Simulation summary

Ba2TlAlO5 (space group Imma) was studied in r2SCAN, where its average volume per atom equals 16.1 Å^3/atom.